Computed values

Calculations on an O atom (bonded to 1 In and 2 Ga; 3.96 Å from the defect) at an O vacancy holding two H (charge +2; as one H on metal and a hydroxyl; the missing O was bonded to 3 In and 1 Zn; nearest metals In at 1.8 Å, Zn at 2.0 Å, In at 2.4 Å, In at 2.6 Å and Ga at 3.5 Å) in amorphous InGaZnO4 with r²SCAN (remark: not checked against measurements; a learned potential made the glass; includes a lasting rearrangement of the glass; without the cell's charged background, about 0.2 eV higher per unit of positive charge; with the core hole its sign may differ) yield an initial-state O 1s binding-energy shift (relative to its element's mean in the defect-free film) of 0.58 eV and an initial-state O 1s binding-energy shift (relative to the same atom without the defect) of 0.16 eV.
With r²SCAN, we obtain for an O atom (bonded to 3 In; 3.20 Å from the defect) at interstitial H (charge +1; as a hydroxyl; nearest metals In at 2.7 Å, In at 2.7 Å, In at 2.8 Å, In at 3.2 Å and Ga at 3.4 Å) in amorphous In-Ga-Zn-O (In:Ga:Zn = 2:1:1) (remark: not checked against measurements; a learned potential made the glass; without the cell's charged background, about 0.2 eV higher per unit of positive charge; with the core hole its sign may differ) an initial-state O 1s binding-energy shift (relative to its element's mean in the defect-free film) of -0.13 eV and an initial-state O 1s binding-energy shift (relative to the same atom without the defect) of -0.03 eV.
Calculations on an O atom (bonded to 2 Ga and 1 Zn; 2.63 Å from the defect) at interstitial H (charge +1; as a hydroxyl; nearest metals Ga at 2.3 Å, Ga at 2.4 Å, Ga at 2.6 Å, Zn at 2.7 Å and In at 2.7 Å) in amorphous In-Ga-Zn-O (In:Ga:Zn = 2:2:1) with r²SCAN (remark: not checked against measurements; a learned potential made the glass; without the cell's charged background, about 0.2 eV higher per unit of positive charge; with the core hole its sign may differ) yield an initial-state O 1s binding-energy shift (relative to its element's mean in the defect-free film) of -0.07 eV and an initial-state O 1s binding-energy shift (relative to the same atom without the defect) of 0.05 eV.
Calculations on an O atom (bonded to 1 In, 1 Ga and 1 Zn; 1.69 Å from the defect) at interstitial H (charge -1; as a hydroxyl; nearest metals Ga at 2.3 Å, Zn at 2.4 Å, Zn at 2.7 Å, Zn at 2.8 Å and In at 3.0 Å) in amorphous In-Ga-Zn-O (In:Ga:Zn = 1:3:6) with r²SCAN (remark: not checked against measurements; a learned potential made the glass; metals trap two of the electrons, and in HSE06 such forms are almost never as stable as charge +1; without the cell's charged background, about 0.2 eV higher per unit of positive charge; with the core hole its sign may differ) yield an initial-state O 1s binding-energy shift (relative to its element's mean in the defect-free film) of 0.21 eV and an initial-state O 1s binding-energy shift (relative to the same atom without the defect) of 0.40 eV.
Calculations on an O atom (bonded to 2 In and 2 Zn; 2.73 Å from the defect) at an O vacancy holding one H (charge +1; as H on metal; the missing O was bonded to 4 In; nearest metals In at 2.0 Å, In at 2.3 Å, In at 2.4 Å, In at 2.4 Å and In at 3.4 Å) in amorphous In-Ga-Zn oxide (In:Ga:Zn = 3:1:2) with r²SCAN (remark: not checked against measurements; a learned potential made the glass; the structure isn't a minimum in HSE06; includes a lasting rearrangement of the glass; without the cell's charged background, about 0.2 eV higher per unit of positive charge; with the core hole its sign may differ) yield an initial-state O 1s binding-energy shift (relative to its element's mean in the defect-free film) of 0.39 eV and an initial-state O 1s binding-energy shift (relative to the same atom without the defect) of 0.06 eV.
Calculations on an O atom (bonded to 1 In, 1 Ga and 2 Zn; to 1 Ga and 2 Zn without the defect; 2.37 Å from the defect) at an O vacancy holding two H (charge 0; as two H on metals; the missing O was bonded to 3 In and 1 Ga; nearest metals Ga at 1.9 Å, In at 2.3 Å, In at 2.3 Å, In at 2.4 Å and In at 3.5 Å) in amorphous In-Ga-Zn-O (In:Ga:Zn = 5:1:3) with r²SCAN (remark: not checked against measurements; a learned potential made the glass; with the core hole its sign may differ) yield an initial-state O 1s binding-energy shift (relative to its element's mean in the defect-free film) of -0.01 eV and an initial-state O 1s binding-energy shift (relative to the same atom without the defect) of 0.27 eV.
With r²SCAN, we obtain for an O atom (bonded to 2 In and 2 Zn; 2.63 Å from the defect) at interstitial H (charge -1; as H on metal; nearest metals Zn at 1.9 Å, In at 2.0 Å, In at 2.2 Å, Zn at 3.2 Å and Ga at 3.3 Å) in amorphous In-Ga-Zn oxide (In:Ga:Zn = 5:1:6) (remark: not checked against measurements; a learned potential made the glass; usually not the lowest form at this charge; without the cell's charged background, about 0.2 eV higher per unit of positive charge; with the core hole its sign may differ) an initial-state O 1s binding-energy shift (relative to its element's mean in the defect-free film) of 0.04 eV and an initial-state O 1s binding-energy shift (relative to the same atom without the defect) of -0.31 eV.
With r²SCAN, we obtain for an O atom (neighbours Ga at 1.82 Å (which has 4 O), Zn at 1.99 Å (5 O), In at 2.08 Å (6 O); 3.38 Å from the defect) at an O vacancy (charge 0; the missing O was bonded to 1 In and 2 Ga; nearest metals Ga at 1.5 Å, In at 1.7 Å, Ga at 2.9 Å, In at 3.0 Å and Zn at 3.2 Å) in amorphous In-Ga-Zn-O (In:Ga:Zn = 4:2:3) (remark: not checked against measurements; a learned potential made the glass; with the core hole its sign may differ) an initial-state O 1s binding-energy shift (relative to its element's mean in the defect-free film) of -0.34 eV and an initial-state O 1s binding-energy shift (relative to the same atom without the defect) of -0.47 eV.
Calculations on an O atom (bonded to 1 In, 1 Ga and 1 Zn; 3.75 Å from the defect) at interstitial H (charge -1; as a hydroxyl; nearest metals Zn at 2.3 Å, Ga at 2.5 Å, Ga at 2.5 Å, Zn at 2.6 Å and Zn at 2.8 Å) in amorphous In-Ga-Zn-O (In:Ga:Zn = 2:1:2) with r²SCAN (remark: not checked against measurements; a learned potential made the glass; metals trap two of the electrons, and in HSE06 such forms are almost never as stable as charge +1; without the cell's charged background, about 0.2 eV higher per unit of positive charge; with the core hole its sign may differ) yield an initial-state O 1s binding-energy shift (relative to its element's mean in the defect-free film) of 0.30 eV and an initial-state O 1s binding-energy shift (relative to the same atom without the defect) of -0.11 eV.
With r²SCAN, we obtain for an O atom (bonded to 2 In, 1 Ga and 1 Zn; 3.71 Å from the defect) at interstitial H (charge -1; as a hydroxyl; nearest metals Ga at 2.4 Å, In at 2.6 Å, Zn at 2.9 Å, Ga at 3.1 Å and Ga at 3.3 Å) in amorphous In-Ga-Zn-O (In:Ga:Zn = 1:1:2) (remark: not checked against measurements; a learned potential made the glass; metals trap two of the electrons, and in HSE06 such forms are almost never as stable as charge +1; includes a lasting rearrangement of the glass; without the cell's charged background, about 0.2 eV higher per unit of positive charge; with the core hole its sign may differ) an initial-state O 1s binding-energy shift (relative to its element's mean in the defect-free film) of 0.41 eV and an initial-state O 1s binding-energy shift (relative to the same atom without the defect) of -0.07 eV.
Calculations on an O atom (bonded to 2 In and 1 Ga; to 4 In without the defect; 3.06 Å from the defect) at interstitial H (charge +1; as a hydroxyl; nearest metals In at 2.5 Å, In at 2.8 Å, In at 2.9 Å, In at 3.1 Å and In at 3.1 Å) in amorphous In-Ga-Zn oxide (In:Ga:Zn = 3:1:1) with r²SCAN (remark: not checked against measurements; a learned potential made the glass; without the cell's charged background, about 0.2 eV higher per unit of positive charge; with the core hole its sign may differ) yield an initial-state O 1s binding-energy shift (relative to its element's mean in the defect-free film) of -0.53 eV and an initial-state O 1s binding-energy shift (relative to the same atom without the defect) of -0.51 eV.
With r²SCAN, we obtain for an O atom (bonded to 3 Ga; to 4 Ga without the defect; 3.31 Å from the defect) at interstitial H (charge +1; as a hydroxyl; nearest metals Ga at 2.4 Å, Ga at 2.5 Å, Ga at 2.6 Å, Ga at 2.7 Å and Ga at 3.2 Å) in amorphous Ga2O3 (remark: not checked against measurements; a learned potential made the glass; without the cell's charged background, about 0.2 eV higher per unit of positive charge; with the core hole its sign may differ) an initial-state O 1s binding-energy shift (relative to its element's mean in the defect-free film) of -0.64 eV and an initial-state O 1s binding-energy shift (relative to the same atom without the defect) of -0.24 eV.